Task: estimate the r2SCAN result for ScInTe3 [C2/m, no. 12].
Answer: ΔE_f -0.89 eV atom⁻¹

Task: estimate the r2SCAN result for post-perovskite CaIrO3.
Answer: G 83 GPa and Young's modulus 215 GPa

Q: What does HSE06 give for BiMg2O4 [C2/m]?
A: The calculated lowest direct bandgap is 1.49 eV.

Task: estimate the r2SCAN result for Mg3CdSe4 [P-43m, no. 215].
Answer: V/N 26.9 Å³/atom

Task: estimate the G0W0 from r2SCAN result for YZnGe [P63/mmc, no. 194].
Answer: G0W0 electron lifetime at 2 eV 9.6 fs, G0W0 electron inelastic scattering length at 2 eV 4.0 nm, G0W0 electron inelastic scattering length at 5 eV 1.0 nm, inelastic lifetime τ of 2 eV holes in the G0W0 approximation 9.7 fs and hole λ_inel (2 eV, G₀W₀) 4.24 nm

Task: estimate the r2SCAN result for La3Co2Sn7 [Cmmm, no. 65].
Answer: G 40 GPa and Young's modulus 102 GPa

Q: What does r2SCAN+rVV10 give for Sr3AlSb3 [Cmce]?
A: The ΔE_f is -1.07 eV atom⁻¹.

Task: estimate the Boltzmann equation in PET-OMat, on a structure that the potential relaxed and DFT didn't, with Co's mass set to 100 result for CoPt3O6 [Cmmm, no. 65] (temperature: 300, mass of: Co, mass: 100.0) (remark: without scattering by spins).
Answer: lattice thermal conductivity along the b axis at 300 K from the Boltzmann transport equation using a machine-learning potential with the atomic mass of one element changed 22.32 W/m·K and c-axis κ_L at 300 K (MLIP, phonon BTE, one element's mass modified) 41.49 W/m·K

Q: What does r2SCAN+rVV10 give for Mg3MnTe4 [P-4m2, no. 115]?
A: The density is 4.04 g/cm^3, the formation energy with respect to competing phases is 10 meV per atom and the cohesive energy E_c is 3.27 eV atom⁻¹.

Q: What does r2SCAN give for half-Heusler TiPdSn [F-43m, no. 216]?
A: The LTC in the direction of easiest heat flow at 300 K from the phonon Boltzmann equation at the r2SCAN level is 14.55 W/m·K.

Task: estimate the Ziman's formula (on r2SCAN's electron-phonon coupling, with PBEsol's spin-orbit correction) result for Ta3W2Mo4 [P-3m1, no. 164].
Answer: temperature coefficient of the phonon-limited resistivity at 300 K 0.374 % per K

Task: estimate the r2SCAN+rVV10 result for Mg2RhGe [P63/mmc, no. 194].
Answer: magnetization M 0.00 μB per atom